First-principles data

| formula | symmetry | system | functional | remark | result |
|---|---|---|---|---|---|
| Al2NbTi2 | C2/m, No. 12 | - | r2SCAN | - | density 4.87 g/cm³; cohesive energy 4.94 eV/atom; states at Fermi level 0.473 per eV per atom |
| CaCs4I6 | R-3c, No. 167 | - | r2SCAN | - | energy of formation -1.83 eV/atom |
| AsBePSi | Cc, No. 9 | - | r2SCAN | - | energy of formation -0.37 eV/atom |
| B2Ru5 | Cm, No. 8 | - | r2SCAN | - | net moment 0.00 μB/atom |
| (110) BeNiW surface | Pnma, No. 62 | no spin | r2SCAN | - | work function 4.49 eV |
| CuGaMoO5 | P4/nmm, No. 129 | - | r2SCAN | - | net moment 0.00 μB/atom |
| B9Bi2S9 | P-3m1, No. 164 | - | HSE06 | - | computed least direct gap 0.63 eV |
| NSc7 | P6_3/mmc, No. 194 | - | r2SCAN | the magnetic order is undecided | largest atomic moment 0.45 μB; magnetisation 0.00 T; size of the spin polarisation at Fermi level 0.00 %; lead of parallel spins over the best other order 0.0 meV per magnetic atom |